First-principles data

- electron-impact ion-pair formation from gas-phase Mo(CO)4(NH3) producing Mo(CO)3(NH3)⁻ and CO⁺: PBE0-D3(BJ)//ωB97X-D3(BJ) (remark: not checked against measurements) reaction threshold energy from thermochemistry at 0 K 14.81 eV
- gas-phase dissociative electron attachment e⁻ + AlMe3(SMe2) → AlMe3⁻ + Me2S: CCSD(T)//ωB97X-D3(BJ) (remark: not checked against measurements) reaction threshold energy from thermochemistry at 0 K 0.76 eV
- Pb⁺ + Br⁻ ion-pair channel in gas-phase electron–PbBr collisions: CCSD(T)//ωB97X-D3(BJ) (remark: not checked against measurements) reaction threshold energy from thermochemistry at 0 K 6.49 eV
- gas-phase DEA pathway of HfCl(NH3) with HfCl⁻ as the ionic fragment and NH3 as the neutral fragment: PBE0-D3(BJ)//ωB97X-D3(BJ) (remark: not checked against measurements) reaction threshold energy from thermochemistry at 0 K 0.64 eV
- the gas-phase dissociative electron attachment e⁻ + CF3OH → CF2OH + F⁻, parent molecule: trifluoromethanol: ωB97M-V//ωB97X-D3(BJ) (remark: not checked against measurements) reaction threshold energy from thermochemistry at 0 K 2.17 eV
- formation of the ScCl2⁺/H⁻ ion pair in electron collisions with free ScHCl2 molecules: ωB97M-V//ωB97X-D3(BJ) (remark: not checked against measurements) reaction threshold energy from thermochemistry at 0 K 9.38 eV
- the gas-phase dissociative ionization e⁻ + SiMe3(dmp) → SiMe2(dmp)⁺ + CH3 + 2 e⁻, dmp: 3-dimethylaminopropyl: B2GP-PLYP-D3(BJ)//ωB97X-D3(BJ) (remark: not checked against measurements) reaction threshold energy from thermochemistry at 0 K 7.38 eV
- the gas-phase dissociative ionization e⁻ + GeH3(iPr) → GeH3⁺ + iPr + 2 e⁻: CCSD(T)//ωB97X-D3(BJ) (remark: not checked against measurements) reaction threshold energy from thermochemistry at 0 K 11.05 eV
- gas-phase DI process e⁻ + SnF4(AsH3) → 2e⁻ + SnF4⁺ + AsH3: B2GP-PLYP-D3(BJ)//ωB97X-D3(BJ) (remark: not checked against measurements) reaction threshold energy from thermochemistry at 0 K 14.75 eV
- the gas-phase dissociative electron attachment e⁻ + CoCp(NH3) → Co(NH3)⁻ (as loosely held pieces) + Cp: B2GP-PLYP-D3(BJ)//ωB97X-D3(BJ) (remark: not checked against measurements) reaction threshold energy from thermochemistry at 0 K 3.30 eV
- gas-phase dissociative ionization e⁻ + BCl3(NCMe) → BCl2(NCMe) + Cl⁺ + 2 e⁻, NCMe: acetonitrile: PBE0-D3(BJ)//ωB97X-D3(BJ) (remark: not checked against measurements) reaction threshold energy from thermochemistry at 0 K 16.46 eV
- gas-phase dissociative ionization e⁻ + ZnCpEt → ZnCp + C2H5⁺ + 2 e⁻: ωB97M-V//ωB97X-D3(BJ) (remark: not checked against measurements) reaction threshold energy from thermochemistry at 0 K 10.82 eV